DFT results

zinc-blende Si0.5Ge0.5 in F-43m, No. 216, Mn_Si, an ordered alloy, charge +1, spin 1, about Td symmetry, nucleus: Ge with 4 Si at 2.40 to 2.41 Å, 6.07 Å from the atom with the most spin, mean of 12 alike by DD-PBE0 on HSE06 geometries (remark: may be spin-contaminated) -> net spin within the atom's Voronoi cell -0.019 electrons
amorphous Ga-Zn oxide (Ga:Zn = 2:1), O atom (bonded to 2 Ga and 1 Zn at 1.83 to 1.95 Å) (the 2nd highest in coupling of 4 such), defect-free, quenched sample 6 by HSE06 on r2SCAN geometries (remark: such values missed their lab check; a learned potential made the glass) -> ¹⁷O quadrupolar coupling constant C_Q 5.62 MHz
amorphous In-Ga oxide (In:Ga = 1:2), Ga atom (bonded to 5 O at 1.89 to 2.05 Å), defect-free, quenched sample 7 by HSE06 on r2SCAN geometries (remark: such values missed their lab check; a learned potential made the glass) -> ⁷¹Ga NMR quadrupolar coupling parameter C_Q 11.5 MHz
TiN(111)–orthorhombic Hf0.5Zr0.5O2–TiN(111) sandwich structure with its oxygen content raised by 5.6 atoms/nm², N atom (bonded to 5 Ti at 2.01 to 2.17 Å and 1 La at 2.37 Å; bonded to the added La; 1.2 Å into the electrode from the electrode's outer plane that the polarization points towards) at La on Ti's site (0.3 Å outside the electrode's outer plane that the polarization points towards) in a stack by r2SCAN ΔSCF (remark: atoms' shifts narrowly missed their lab check; one small model of the interface; the oxide has a head-to-head domain wall) -> N 1s core-level shift relative to the same atom in the defect-free structure -0.61 eV